{"formula": "tetragonal VFe₃Ni₁₂", "sg": "P4/mmm, tetragonal", "xc": "r2SCAN", "ρ_calc [g/cm^3]": 8.82, "decomposition energy ΔEd (compound minus competing phases) [meV per atom]": 15, "crystal binding energy relative to isolated atoms [eV/atom]": 4.80, "total DOS at the Fermi energy [per eV per atom]": 0.58}